Computed values

Cu(111) (clean surface), HfCl4 adsorbed on a full inhibitor layer of butylsilane (bound by SiH3(nBu) → SiC4H11* + ½ H2; 6.1 per nm²), 1.48 nm² supercell by r2SCAN+rVV10 → shortest distance from the molecule's Hf to an inhibitor's H 2.88 Å, height of the precursor's Hf above the undisturbed layer's top heavy atom 3.7 Å, net Bader charge of the adsorbed molecule 0.00 e
a-HfO2 (6.7 OH/nm²), HfCl4 adsorbed on a full inhibitor layer of pinacolborane (bound by HBpin + H* → BC6H12O2* + H2; 3.3 per nm²), less one molecule per cell,, 1.19 nm² supercell by r2SCAN+rVV10 (remark: it binds more strongly between the inhibitors; one patch of a glass that a learned potential made) → shortest distance from the molecule's Hf to an inhibitor's H 3.18 Å, height of the precursor's Hf above the undisturbed layer's top heavy atom -1.1 Å, net Bader charge of the adsorbed molecule 0.01 e
bare CoSi2(111), ending in a Si-Co-Si trilayer, tetrakis(dimethylamido)hafnium adsorbed on a full inhibitor layer of (dimethylamino)trimethylsilane (bound by SiMe3(NMe2) → SiC5H14N* + H*; 2.7 per nm²), 1.10 nm² cell by r2SCAN+rVV10 → shortest distance from the molecule's Hf to an inhibitor's H 3.04 Å, height of the precursor's Hf above the undisturbed layer's top heavy atom 2.7 Å, net Bader charge of the adsorbed molecule 0.01 e
hydroxylated (0001) surface of hexagonal La2O3 with 10.0 OH groups per nm², HfCl4 adsorbed on a full inhibitor layer of butanethiol (bound by BuSH + OH* → C4H9S* + H2O; 5.8 per nm²), less one molecule per cell,, 1.20 nm² supercell by r2SCAN+rVV10 (remark: the slab has a lower form; the surface has many forms, and lower ones may exist) → shortest distance from the molecule's Hf to an inhibitor's H 3.16 Å, height of the precursor's Hf above the undisturbed layer's top heavy atom 0.7 Å, net Bader charge of the adsorbed molecule 0.01 e
W(110) (clean surface), tetrakis(dimethylamido)hafnium adsorbed on a full inhibitor layer of butylsilane (bound by SiH3(nBu) → SiC4H11* + ½ H2; 4.7 per nm²), 1.48 nm² supercell by r2SCAN+rVV10 → shortest distance from the molecule's Hf to an inhibitor's H 3.18 Å, height of the precursor's Hf above the undisturbed layer's top heavy atom 3.2 Å, net Bader charge of the adsorbed molecule 0.02 e